According to r2SCAN, Li3BN2 in C2/m has a magnetic moment of 0.00 μB per atom.